According to DD-PBE0 on HSE06 geometries, a pair made of a Ba-for-Hf substitution and a Ba-for-Hf substitution in monoclinic hafnium oxide (charge -1, spin 1/2, about C1 symmetry, nucleus: Hf with 7 O at 2.01 to 2.28 Å, 2.01 Å from the atom with the most spin) (remark: this charge is never the stable one; the isotropic part lacks core polarization) has an A_iso(¹⁷⁷Hf) of -25.3 MHz and an axial part (A∥ − A_iso)/2 of the ¹⁷⁷Hf hyperfine tensor of -0.68 MHz.